Simulation summary

Compound; Symmetry; Theory; Remark; Mixing energy relative to Nb3Pt and Zr3Pt in the Pm-3n structure [meV atom⁻¹]
Zr5NbPt2; P-4m2, tetragonal; DFT (LDA); doubtful: it includes the strain energy of another functional's geometry; -2.088
Zr3Nb3Pt2; R32, rhombohedral; DFT-PBEsol; doubtful; -7.140